Computed values

Ir2SnP in P2_1/c was studied in DFT (r2SCAN), where its Re(ε) at 633 nm equals 13 and its imaginary permittivity ε″ at 633 nm equals 23.
Within DFT (r2SCAN), Zr5Ga6 in Cmmm is found to have a zirconium 4d density of states at the Fermi energy per eV per zirconium atom of 0.92, a gallium 4s density of states at the Fermi energy per eV per gallium atom of 0.005 and a gallium 4p density of states at the Fermi energy per eV per gallium atom of 0.14.
Within DFT (r2SCAN), Sc5Rh6Zn in Immm is found to have a free-carrier plasma frequency of 4.05 eV, a Fermi velocity v_F (rms) of 5.94 ×10⁵ m/s, a ρ_0λ product of 19.4 ×10⁻¹⁶ Ω m², a minimum unscreened plasma frequency of 3.72 eV, a largest intraband plasma frequency of 4.46 eV and a resistivity–mean free path product along the best axis of 17.1 ×10⁻¹⁶ Ω m².
Within DFT (r2SCAN), Hf3NbRu2 in P4/mmm is found to have a Hf–Ru nearest-neighbor distance of 2.80 angstrom and a Hf–Nb nearest-neighbor distance of 2.98 angstrom.